Formula & Space group & System & Theory & Remark & Result \\
\hline
gas-phase ion-pair formation e⁻ + Ru(CO)2(tBu-dad) → Ru(CO)2⁺ + tBu-dad⁻ + e⁻ & - & tBu-dad: 1,4-di-tert-butyl-1,4-diazabutadiene & r2SCAN-D4//ωB97X-D3(BJ) & not checked against measurements; a ground state's spin is unsure & thermodynamic energy threshold E$_{thr}$ at 0 K 10.21 eV \\
a-InGaZnO (In:Ga:Zn = 2:3:1) & - & O atom (bonded to 1 In, 1 Ga and 1 Zn at 1.91 to 2.13 Å), defect-free quenched configuration #3 & LAK on r2SCAN geometries & such values missed their lab check; a learned potential made the glass & electric quadrupole coupling constant C_Q of the O-17 nucleus 4.00 MHz \\
reaction SiF$_3$(Si(GeH$_3$)(SiH$_3$)$_2$) + H$_2$O → SiF$_3$(OH) + SiH(GeH$_3$)(SiH$_3$)$_2$ in aqueous solution & - & 1 molar in pure water, molecules treated as undissociated, explicit solvent omitted & DLPNO-CCSD(T)/CBS//B3LYP-D4 plus ωB97M-V/SMD solvation & checked against only a few measurements & reaction Gibbs energy Δ$_r$G at 25 °C -105.8 kJ mol⁻¹ \\
monoclinic HfO$_2$ & P2$_1$/c, no. 14 & Pb dopant on a Hf site, defect charge -1, electron spin 1/2, point symmetry ~C1 & DD-PBE0 on HSE06 geometries & this charge is never the stable one & total net spin on hafnium atoms 0.04 electrons; total net spin on oxygen atoms 0.62 electrons; total net spin on lead atoms 0.34 electrons \\